First-principles data

When interphase-boundary diffusion of Sc along coincidence-matched Rh(111)/O-terminated α-quartz SiO2(0001) (periodic interface cell with 13:4 surface cells, 13.9° between the lattices, SiO2 strain -1.5% × -1.5%) is calculated with PBEsol (remark: the same calculation in r2SCAN missed its lab check; an idealized interface; metastable, as the host can rebuild around the defect), the migration barrier of the Sc_Rh–V_Rh complex in the [-101] direction is 2.18 eV, the migration barrier of the Sc_Rh–V_Rh complex in the [1-21] direction is 2.18 eV, the Em of the Sc interstitial/interstitialcy along [-101] is 1.58 eV and the Em of the Sc interstitial/interstitialcy along [1-21] is 1.58 eV.